Calculated properties

- Ba2YCu2InO7 [P4/mmm]: r2SCAN shear modulus 61.8 GPa, Young's modulus 157 GPa, Poisson ratio 0.27, density 6.47 g/cm³, hydrostatic bulk modulus 112 GPa, universal anisotropy index 0.28
- triclinic BaPdF5 [P-1, no. 2]: r2SCAN energy above hull 2 meV/atom, cohesive energy 4.20 eV/atom, density 5.42 g/cm³
- Zr3VCo8 [R3m]: r2SCAN volume 13 Å³/atom
- Cs2RbPaSe4 [P2/m]: r²SCAN+rVV10 distance to the next valence band 0.29 eV
- tetragonal PbZrO3 [P4mm, no. 99]: GW (G0W0@r²SCAN) calculated least direct gap 3.99 eV, quasiparticle weight at valence top 0.77, quasiparticle weight at conduction bottom 0.83, calculated band gap with spin-orbit coupling 3.20 eV, calculated least direct gap with spin-orbit coupling 3.73 eV
- trigonal La3ON2 [P-3m1, no. 164]: r2SCAN (remark: metallic, and in good metals electrons carry most of the heat) bulk over shear modulus 1.92, longitudinal sound speed 5.58 km/s, transverse sound speed 3.09 km/s, mean sound speed 3.45 km/s, Debye temperature 391 K, minimum lattice thermal conductivity 0.95 W/(m K)
- cubic Cs2LiTlBr6 [Fm-3m, no. 225]: r²SCAN+rVV10 energy above hull 5 meV/atom, cohesive energy 2.90 eV/atom, density 4.89 g/cm³, formation energy with spin-orbit coupling -1.444 eV/atom
- monoclinic C2H8Cl2CuN4 [C2/c, no. 15]: r²SCAN+rVV10 net magnetic moment 0.0 μB/atom
- orthorhombic CsCrO3Cl [Pnma, no. 62]: r2SCAN electrons per atom (filled shells, Cs 5p) 6.0, band centre from the valence band top (filled shells, Cs 5p) -5.47 eV, electrons per atom (filled shells, Cr 3d) 4.0, band centre from the valence band top (filled shells, Cr 3d) -3.19 eV, electrons per atom (filled shells, Cl 3p) 5.4, band centre from the valence band top (filled shells, Cl 3p) -1.69 eV
- orthorhombic Cr5Mn6Al [Cmmm, no. 65]: r2SCAN resistivity times mean free path along worst axis 24.2 ×10⁻¹⁶ Ω m², spin polarisation of current 37 %
- tetragonal Rb2Yb2BiP [P4mm, no. 99]: HSE06 calculated least direct gap 1.36 eV, calculated band gap with spin-orbit coupling 0.86 eV, calculated least direct gap with spin-orbit coupling 0.89 eV
- monoclinic Lu2WO6 [P2/c, no. 13]: r2SCAN mean Bader basin volume (Lu) 11.5 Å³, mean Bader basin volume (W) 8.9 Å³, mean Bader basin volume (O) 12.6 Å³
- cubic MnCo3N [Pm-3m, no. 221]: r2SCAN states at the Fermi level per eV per atom of its element (Mn 3d) 0.050, states at the Fermi level per eV per atom of its element (Co 3d) 0.29, states at the Fermi level per eV per atom of its element (N 2p) 0.10
- monoclinic La6BiAs2Se3 [C2/m, no. 12]: r²SCAN+rVV10 bulk modulus 69 GPa
- PtSbSe [P213]: r2SCAN interband ε2 (0.5 eV) 105, interband ε2 (0.75 eV) 42, interband ε2 (1 eV) 20, interband ε2 (1.25 eV) 13, interband ε2 (1.5 eV) 11, interband ε2 (2 eV) 12
- tetragonal ScAu8 [I4/mmm, no. 139]: r2SCAN states at the Fermi level per eV per atom of its element (Sc 3d) 0.80, states at the Fermi level per eV per atom of its element (Au 5d) 0.11